{"compound": "tetragonal Cl4Cs2RbTl", "space_group": "I4/mmm", "system": "uniaxially strained by +1% along [001]", "method": "r²SCAN+D3(BJ)-ATM", "energy relative to the unstrained structure [meV per atom]": 0.459, "uniaxial stress (tension positive) [GPa]": 0.373}
{"compound": "orthorhombic CaHf2O6Pb", "space_group": "Imm2", "system": "biaxially strained by +1% in the (100) plane", "method": "r²SCAN", "energy relative to the unstrained structure [meV per atom]": 2.793, "mean in-plane stress (negative in compression) [GPa]": 3.288}
{"compound": "orthorhombic BrCl2F4IK4", "space_group": "Amm2", "system": "biaxially strained by -3% in the (001) plane", "method": "rev-vdW-DF2", "energy relative to the unstrained structure [meV per atom]": 6.756, "mean in-plane stress (negative in compression) [GPa]": -1.392}
{"compound": "tetragonal AlIn2Mg", "space_group": "I-4m2", "system": "biaxially strained by +1.5% in the (001) plane", "method": "MACE-MPA-0 (machine-learned potential)", "energy relative to the unstrained structure [meV per atom]": 1.425, "mean in-plane stress (negative in compression) [GPa]": 0.656}
{"compound": "orthorhombic Pd2Ta", "space_group": "Immm", "system": "+3.6% biaxial strain parallel to (001), zero out-of-plane strain", "method": "PET-OMat-S (machine-learned potential)", "energy relative to the unstrained structure [meV per atom]": 52.89, "mean in-plane stress (negative in compression) [GPa]": 13.49}
{"compound": "cubic IrSiTa", "space_group": "F-43m", "system": "uniaxially strained by -3% along [111]", "method": "BEEF-vdW", "energy relative to the unstrained structure [meV per atom]": 13.85, "uniaxial stress (tension positive) [GPa]": -8.407}
{"compound": "delafossite YCuO2", "space_group": "R-3m", "system": "-2% uniaxial strain along [11-20]", "method": "GGA-PBEsol", "energy relative to the unstrained structure [meV per atom]": 2.870, "uniaxial stress (tension positive) [GPa]": -3.065}
{"compound": "monoclinic Al2Cu2S3Se", "space_group": "C2", "system": "uniaxially strained by -1% along [010]", "method": "SOGGA", "energy relative to the unstrained structure [meV per atom]": 0.362, "uniaxial stress (tension positive) [GPa]": -0.578}